According to MACE-MPA-0 (machine-learned potential), orthorhombic NbV2Si6 [C222] has an average volume per atom of 13 Å³/atom.